DFT results

formula & symmetry & case & functional & remark & substitution energy E_sub [eV] \\
\hline
manganese diboride (MnB2) & P6/mmm & point defect N_B, 1/16 substitution & MS1 & doubtful: it includes the strain energy of another functional's geometry & 2.66 \\
YTaN2 & R-3m & S substituting for N, 1 in 14 & LDA & doubtful: it includes the strain energy of another functional's geometry & 2.28 \\
Ca4MgAg5 & P4/mmm & point defect Sn_Mg, 1/4 substitution & MACE-MPA-0 (machine-learned potential) & - & 0.12 \\
MgCdZn2O4 & Cmmm & point defect Cl_O (next to 2 Cd, 2 Mg and 2 Zn), 1/16 substitution & HSE06 & doubtful: it includes the strain energy of another functional's geometry & 3.76 \\